crystal; case; method; remark; ⁷¹Ga NMR quadrupolar coupling parameter C_Q [MHz]; electric field gradient asymmetry parameter
a-InGaZnO4 model prepared by cooling at 3 K/ps; Ga atom (bonded to 4 O at 1.82 to 1.88 Å) (the higher in coupling of 2 such), defect-free, quenched sample 8; r2SCAN meta-GGA; "such values missed their lab check; a learned potential made the glass"; 17.1; 0.56